Simulation summary

compound & case & functional & remark & ⁷⁵As nuclear quadrupole coupling constant [MHz] & EFG asymmetry parameter η & spin density integrated over the atom's Voronoi cell [electrons] & atomic s spin population ρs (PAW sphere) [electrons] & Np↑ − Np↓ in the atom's PAW sphere [electrons] & d-orbital spin population in the atom's PAW sphere [electrons] \\
\hline
GaAs & C_As–V_As complex, charge +1, spin 1/2, about Cs symmetry, nucleus: As with 4 Ga at 2.45 to 2.48 Å, 2.45 Å from the atom with the most spin, mean of 2 alike & DFT-HSE06 & this charge is never the stable one & 27.2 & 0.47 & 0.031 & 0.001 & 0.011 & 0.001 \\